formula; symmetry; system; method; energy of substitution [eV]
CaPdIn; P31m; Au substituting for Pd (next to 3 Ca and 6 In), 1 in 9; GGA-PBEsol; 0.21